{"formula": "SrCaZr2O6", "sg": "Cmmm", "xc": "PBE", "conduction-band effective mass [m₀]": 0.55}
{"formula": "Ba4HfZr3O12", "sg": "Im-3m", "xc": "GLLB-SC", "conduction-band effective mass [m₀]": 0.56}
{"formula": "BaSrHf2O6", "sg": "P4/mmm", "case": "at 9 GPa", "xc": "PBE", "conduction-band effective mass [m₀]": 0.46}
{"formula": "Cs₂LiVO₄", "sg": "Cmc2₁", "case": "+2% biaxial strain in the (001) plane", "xc": "PBEsol", "remark": "doubtful", "conduction-band effective mass [m₀]": 4.00}
{"formula": "GaAl₅PSb₄As", "sg": "Pm", "case": "-0.75% biaxial strain in the (100) plane", "xc": "PBE", "conduction-band effective mass [m₀]": 0.13}
{"formula": "HfZrTi2S8", "sg": "P2/m", "xc": "optB88-vdW", "remark": "doubtful", "conduction-band effective mass [m₀]": 0.74}
{"formula": "ordered Sn₀.₂₅Ge₀.₇₅Se", "sg": "Pm", "case": "+3.38% shear strain between [010] and [001]", "xc": "rev-vdW-DF2", "conduction-band effective mass [m₀]": 0.23}
{"formula": "SnSi5C6", "sg": "P3m1", "case": "+1.2% biaxial strain in the (0001) plane", "xc": "PBE+D3", "conduction-band effective mass [m₀]": 0.42}
{"formula": "NaBrF2", "sg": "R-3m", "xc": "PBE+SOC", "conduction-band effective mass [m₀]": 1.13}
{"formula": "TaNbO₅", "sg": "Pm", "xc": "rev-vdW-DF2", "remark": "doubtful", "conduction-band effective mass [m₀]": 0.56}
{"formula": "ordered Ge₀.₂Si₀.₈C", "sg": "R3m", "xc": "mBJ", "conduction-band effective mass [m₀]": 0.40}
{"formula": "SnSSe", "sg": "P3̄m1", "case": "+1% biaxial strain in the (0001) plane", "xc": "PBE+D3(BJ)", "conduction-band effective mass [m₀]": 0.32}
{"formula": "HgZnS2", "sg": "P63mc", "case": "+2.25% shear strain between [1-100] and [0001]", "xc": "PBEsol", "conduction-band effective mass [m₀]": 0.06}
{"formula": "ordered Hf₀.₂₅Ti₀.₇₅O₂", "sg": "C2/m", "case": "+3% uniaxial strain along [010]", "xc": "PBEsol", "remark": "doubtful", "conduction-band effective mass [m₀]": 0.92}
{"formula": "CsLiTa₂O₆", "sg": "Pmm2", "xc": "PBE", "conduction-band effective mass [m₀]": 0.64}
{"formula": "GaInO₃", "sg": "R3c", "xc": "AM05", "conduction-band effective mass [m₀]": 0.17}